Computed values

When a C atom (in C5H7O2; bonded to O and 2 C; one of 2 alike) of the adsorbed product of the step Cu(acac)2 → Cu(acac)* + acac* on bare Ir(111) (coverage 0.98 per nm²) is calculated with r2SCAN on r2SCAN+rVV10 geometries (remark: the product may have lower forms), the Bader charge of C (ground state) is 0.85 e, the Bader charge of C (with the core hole, counting its charge) is -0.28 e, the adsorbate's gain of Bader electrons with the core hole (which overstates the charge transfer) is 0.96 and the range of the initial-state C 1s shifts over the like atoms (highest less lowest) is 0.05 eV. We ran r2SCAN on r2SCAN+rVV10 geometries on a C atom (bonded to 2 H and 2 C; C-C 1.52 to 1.53 Å) of intact adsorbed BuPO3H2 on amorphous Al2O3 with 7.2 OH per nm² (coverage 0.45 per nm²) (remark: one small patch, and a learned potential made the glass; the surface is metastable, as it has a lower form) and found that its Bader charge of C (ground state) is 0.03 e, its Bader charge of C (with the core hole, counting its charge) is -1.08 e and its adsorbate's gain of Bader electrons with the core hole (which overstates the charge transfer) is 0.08. We ran r2SCAN on r2SCAN+rVV10 geometries on a C atom (bonded to 3 H and N; one of 2 alike) of intact adsorbed SiMe3(NMe2) on bare hexagonal La2O3(0001) (coverage 0.83 per nm²) (remark: a little less sure, as it converged slowly) and found that its Bader charge of C (with the core hole, counting its charge) is -0.79 e and its adsorbate's gain of Bader electrons with the core hole (which overstates the charge transfer) is 0.10. When a C atom (bonded to H and 2 C, and to Ta of the surface; C-C 1.52 Å, C-surface Ta 2.27 Å) of intact adsorbed Ru(EtCp)2 on distorted, bare (100) slab of cubic TaN (surface coverage 0.65 nm⁻²) is calculated with r2SCAN on r2SCAN+rVV10 geometries (remark: the thin slab distorts; the surface is metastable, as it has a lower form; a lower magnetic state wasn't used; partly dissociated, with a bond stretched by over 18%; a bond of the surface opens), the Bader charge of C (ground state) is -0.28 e, the Bader charge of C (with the core hole, counting its charge) is -1.12 e and the adsorbate's gain of Bader electrons with the core hole (which overstates the charge transfer) is 0.73. When a C atom (in CH3; bonded to 3 H, and to Pt of the surface) of the adsorbed product of the step InMe3 → InMe2* + Me* on Pt(111) (clean surface) (surface coverage 0.94 nm⁻²) is calculated with r2SCAN on r2SCAN+rVV10 geometries (remark: the program warned about the relaxation's electronic state; the product may have lower forms), the Bader charge of C (ground state) is -0.13 e, the Bader charge of C (with the core hole, counting its charge) is -1.06 e and the adsorbate's gain of Bader electrons with the core hole (which overstates the charge transfer) is 0.78. We ran r2SCAN on r2SCAN+rVV10 geometries on a C atom (in C2H6Ga; bonded to 3 H and Ga; one of 2 alike) of reacted GaMe3 (split into C2H6BrGa (with Br from the slab, with no bond to the surface) and CH3 (on Si)) on Si(100)-(2×1) with two Br atoms per dimer, one at each end (surface coverage 0.85 nm⁻²) (remark: other products may be lower) and found that its Bader charge of C (ground state) is -0.43 e, its Bader charge of C (with the core hole, counting its charge) is -1.24 e and its adsorbate's gain of Bader electrons with the core hole (which overstates the charge transfer) is 0.21. When a C atom (in C10H26MoN3O; bonded to N and 3 C; one of 2 alike) of the adsorbed product of the step O-Mo(NtBu)2(NMe2)* + H2O → O-Mo(NtBu)(NHtBu)(NMe2)(OH)* (earlier: Mo(NtBu)2(NMe2)2 binds at O-H and loses NMe2 as HNMe2) on (101) face of alpha-cristobalite SiO<sub>2</sub> carrying 4.9 hydroxyls per square nanometre as single silanols (surface coverage 0.61 nm⁻²) is calculated with r2SCAN on r2SCAN+rVV10 geometries (remark: the product may have lower forms), the Bader charge of C (ground state) is 0.41 e, the Bader charge of C (with the core hole, counting its charge) is -0.69 e, the adsorbate's gain of Bader electrons with the core hole (which overstates the charge transfer) is 0.10 and the range of the initial-state C 1s shifts over the like atoms (highest less lowest) is 0.27 eV. When a C atom (in C2H6Al; bonded to 3 H and Al; C-Al 1.97 Å) of the adsorbed product of the step AlMe3 → AlMe2* + Me* on pristine GaAs(110) (surface coverage 0.74 nm⁻²) is calculated with r2SCAN on r2SCAN+rVV10 geometries (remark: the product may have lower forms), the Bader charge of C (ground state) is -0.71 e, the Bader charge of C (with the core hole, counting its charge) is -1.41 e and the adsorbate's gain of Bader electrons with the core hole (which overstates the charge transfer) is 0.21.